DFT results

A pair made of a native O interstitial and H in an interstitial position in bixbyite indium(III) oxide (total magnetic moment 1 μB for q = 0 and 0 μB for q = -1) was studied in HSE06 (remark: one charge is never the lowest (negative U); the host also self-traps holes; such values missed their lab check), where its luminescence band width at 0 K for capture of a hole by the defect with charge -1 equals 0.39 eV. near-surface outward diffusion of atomic O in the Al-terminated NiAl(100) slab (subsurface (up to 2.15 Å deep) → surface, most stable site of each, for the weakest-bound O at 10.6 atoms/nm² (7/cell), others still adsorbed) was studied in rev-vdW-DF2 (remark: not checked against measurements; the layer reconstructs the surface, and other reconstructions may be lower; a whole plane shifted sideways, so it may depend on the slab's size; metastable, as a structure with a displaced host atom lies lower; a lower minimum on the inner side makes the barrier from there higher; the saddle leads to a state with a displaced host atom; not the effective barrier, as the route passes a lower minimum that would trap the atom), where its E_TS − E_IS without zero-point energy equals 0.10 eV. An In atom (neighbours O at 2.10, 2.12, 2.18, 2.24, 2.26 and 2.44 Å; nearest metal Ga at 3.06 Å; 4.8 Å from the defect) at an O vacancy with one H 3.2 Å away (charge 0; as H on metal; the missing O was bonded to 1 In and 2 Ga; the metals nearest to the vacant site are In at 1.6 Å, Ga at 2.0 Å, Ga at 2.7 Å, Ga at 3.5 Å and In at 3.7 Å) in a-In-Ga-O (cation ratio In:Ga = 1:1) was studied in HSE06 on r2SCAN geometries (remark: not checked against measurements; a learned potential made the glass; this method's Ga and In couplings were 30 to 70% too small in two measured radicals; the isotropic part lacks core polarization; this form is never the stable one in HSE06), where its Fermi contact term for ¹¹⁵In equals 43.0 MHz, its weakest principal hyperfine coupling to the indium-115 nucleus equals 40.4 MHz, its A_mid(¹¹⁵In) (hyperfine principal value of intermediate magnitude) equals 41.1 MHz and its ¹¹⁵In hyperfine coupling tensor principal component (largest in magnitude) equals 47.6 MHz. A pair made of a substitutional W impurity at the Hf site and a substitutional La impurity at the Hf site in monoclinic hafnia [P2_1/c] (charge +2, spin 1/2, about C1 symmetry, nucleus: O with 2 Hf at 2.04 to 2.08 Å, 1 O at 2.09 Å and 1 La at 2.36 Å, 2.09 Å from the atom with the most spin) was studied in HSE06, where its principal component of A(¹⁷O) with the smallest absolute value equals 13.7 MHz, its ¹⁷O A-tensor eigenvalue of intermediate magnitude equals 15.2 MHz, its oxygen-17 hyperfine interaction tensor eigenvalue farthest from zero equals -207 MHz and its core-polarization contribution to the ¹⁷O isotropic hyperfine coupling constant equals 63.6 MHz. the reaction AlH2(N(CH3)2)* → AlH(N(CH3)2)* + H* on Al-terminated D023-ZrAl3(110) was studied in r2SCAN+rVV10//rev-vdW-DF2 (remark: this method puts whole depositions too far uphill), where its reaction energy relative to isolated adsorbed species, without coadsorbate interactions equals 0.16 eV. Si on N's site next to Ti on Si's site in beta-Si3N4 [P63/m] (charge +2, spin 3/2, on the N site with 3 Si at a mean 1.74 Å, about Cs symmetry, nucleus: Ti with 5 N at 2.34 to 2.75 Å and 3 Si at 2.56 to 2.66 Å, part of the defect and with the most spin) was studied in HSE06 (remark: transition-metal guests' couplings missed their lab check; the ground state is unsure; much of the isotropic part may be the PAW potential's error; the orbital term is left out, and may be large), where its ⁴⁷Ti principal hyperfine coupling constant (smallest in magnitude) equals 16.6 MHz, its ⁴⁷Ti principal hyperfine coupling constant (intermediate in magnitude) equals 17.9 MHz, its ⁴⁷Ti principal hyperfine coupling constant (largest in magnitude) equals 20.1 MHz and its core-polarization contribution to the ⁴⁷Ti isotropic hyperfine coupling equals 36.4 MHz. Within HSE06, a substitutional Cr impurity at the Al site in wurtzite aluminum nitride (charge +1, spin 1, about C3v symmetry, nucleus: N with 1 Cr at 1.89 Å and 3 Al at 1.93 Å, 1.89 Å from the atom with the most spin) is found to have an isotropic hyperfine parameter A_iso of ¹⁴N of -3.80 MHz, a nitrogen-14 anisotropic hyperfine parameter (A∥ − a)/2 of -1.20 MHz, a ¹⁴N nuclear quadrupole coupling constant of 0.86 MHz, a quadrupole asymmetry parameter of 0.00, an atomic spin population (Voronoi partitioning) of -0.006 electrons and an atomic s spin population ρ_s (PAW sphere) of -0.003 electrons. Within r2SCAN+rVV10//rev-vdW-DF2, SiH3 adsorbed on Si-terminated IrSi(011) (b < a < c) precovered with 7.6 Si nm⁻² (in-plane cell area 1.57 nm²) (remark: the same calculation in rev-vdW-DF2 missed its lab check on clean surfaces) is found to have a formation energy relative to SiH4(g) and H2(g) of -0.83 eV.